Formula  Space group  Functional  Magnetic moment per atom [μB/atom]
orthorhombic CuFe₂S₆  Pmn2₁  r2SCAN+rVV10  0.0